crystal  space group  system  theory  remark  result
SiO2 layer on the (001) surface of silicon  -  O atom (bonded to 1 B at 1.37 Å and 1 Si at 1.61 Å with an angle of 129°; bonded to the added B; 4.2 Å into the amorphous SiO2 from the interface) at a Si dangling bond (backed by three O) with B in place of the Si (charge 0; 3.3 Å into the amorphous SiO2 from the interface) in a stack  r2SCAN ΔSCF on HSE06 geometries  atoms' shifts narrowly missed their lab check; one small model of the interface  ΔEB(O 1s) relative to the same atom in the defect-free system 0.25 eV
NiYC2  Amm2  crystal structure from r²SCAN, cell edges a, b, c in order of increasing length  DFT-HSE06  the lattice has imaginary phonons at 295 K in one or more functionals  average Fermi velocity 6.00 ×10⁵ m/s
loss of PF3 from gas-phase Ni(CO)2(PF3)⁺ to form Ni(CO)2⁺  -  -  ωB97M-V//ωB97X-D3(BJ)  not checked against measurements; far from the other functionals; the double hybrid and the other functionals disagree  energy of dissociation at 0 K 0.82 eV
a-Ga-Zn-O (cation ratio Ga:Zn = 5:1)  -  O atom (bonded to 3 Ga; 3.03 Å from the defect) at interstitial H (charge -1; as a hydroxyl; nearest metals Ga at 2.6 Å, Zn at 2.7 Å, Ga at 3.1 Å, Ga at 3.2 Å and Ga at 3.3 Å)  LAK on r2SCAN geometries  such values missed their lab check; a learned potential made the glass; metals trap two of the electrons, and in HSE06 such forms are almost never as stable as charge +1; includes a lasting rearrangement of the glass  nuclear quadrupole coupling constant C_Q of ¹⁷O 4.02 MHz